Simulation summary

crystal  space group  case  theory  remark  result
am-InGaZnO4  -  In atom (bonded to 5 O; 3.77 Å from the defect) at an O vacancy (charge 0; the missing O was bonded to 1 In, 1 Ga and 1 Zn; nearest metals Ga at 1.8 Å, In at 2.1 Å, Zn at 2.4 Å, Ga at 2.8 Å and Ga at 3.2 Å)  LAK on r2SCAN geometries  such values missed their lab check, which had only other elements; a learned potential made the glass; it may ionize in a larger cell  ¹¹⁵In nuclear quadrupole coupling constant (C_Q) 115 MHz
bond scission of adsorbed BH2 that gives BH* and H* on tungsten (110)  -  -  harmonic transition-state theory on rev-vdW-DF2  this method missed its lab check on barriers  200 °C forward rate constant, log10(k/s⁻¹) 9.6; 300 °C forward rate constant, log10(k/s⁻¹) 10.2; 400 °C forward rate constant, log10(k/s⁻¹) 10.6; log10(k_rev/s⁻¹) at 300 °C, per site at unit coverages 9.6
wurtzite aluminum nitride  -  aluminum antisite on the nitrogen site (AlN), charge +3, spin 1/2, about C1 symmetry, nucleus: Al with 4 N at 1.84 to 1.90 Å, 4.57 Å from the atom with the most spin  DD-PBE0 on HSE06 geometries  this charge is never the stable one; the isotropic part lacks core polarization  ²⁷Al Fermi contact coupling A_iso 17.1 MHz; ²⁷Al dipolar hyperfine coupling b (A_∥ = a_iso + 2b) 1.42 MHz
La2Pd2In  No. 127  r2SCAN-relaxed structure  PBEsol + Boltzmann transport with a constant mean free path  the same calculation in r2SCAN missed its lab check; the mean Hall coefficient's sign depends on the scattering that is assumed  ordinary R_H at 295 K (H ∥ a, low-field limit, negative if electron-like) 0.668 ×10⁻¹⁰ m³/C; low-field ordinary R_H (295 K, H ∥ c) 3.13 ×10⁻¹⁰ m³/C; orientationally averaged weak-field ordinary Hall coefficient at 295 K 1.49 ×10⁻¹⁰ m³/C
Ru2Al3  No. 139  aluminum vacancy (VAl), 2-fold Wyckoff position with site symmetry 4/mmm  r2SCAN + dilute-defect thermodynamics with r2SCAN vibrations  this method missed its lab check on diffusion in compounds; uses lower magnetic states in which it wasn't relaxed  log₁₀ of the thermal-equilibrium defect concentration per lattice site at 400 °C at exact stoichiometry -27.3; log10 of the equilibrium defect concentration per lattice site at 400 °C with 0.2 at.% excess Al -32.0; log10 of the equilibrium defect concentration per lattice site at 400 °C with 0.2 at.% excess Ru -22.7
rearranged form of fluorinated β-Ga2O3(010), with terminal F and bridging F, after replacing 2.9 O per nm² by 2 F each  -  reaction O(surface) + 2 HF(g) → 2 F(surface) + H2O(g), 1.37 nm² cell  RPBE//r2SCAN+rVV10  not checked against measurements; a rebuilt layer, which a real surface needn't reach  ΔE_r averaged over coverage from 0 to this value -0.70 eV; ΔE_r averaged over the coverage interval starting at 2.2 nm⁻² and ending at this coverage -0.76 eV
aminated monoclinic HfO2 (001), bearing 3.8 bridging NH2 per nm² and 3.8 bridging OH per nm²  -  etch step *Hf + *NH2 + HI(g) → *Hf-I + NH3(g) (HI turning NH2 into NH3), lateral cell area of 1.06 nm²  r2SCAN+rVV10  not checked against measurements; the surface is metastable, as it has a lower form  reaction energy from the separated reactants to the separated products -0.21 eV; energy of the separated products relative to the separated reactants, at the most favourable site found -0.38 eV; ΔE_rxn (separated reactants → adsorbed products, before desorption) -1.44 eV
diamond cubic silicon  -  antimony–vacancy pair (SbSi–VSi), charge -2, spin 1/2, about D3d symmetry, nucleus: Si with 4 Si at 2.34 to 2.37 Å, 2.34 Å from the atom with the most spin, mean of 12 alike  PBEsol on HSE06 geometries  probably depends on the cell's size; sensitive to the k-mesh; the isotropic part lacks core polarization  A_iso(²⁹Si) 3.04 MHz; ²⁹Si anisotropic hyperfine parameter b (with A∥ = a + 2b) 0.22 MHz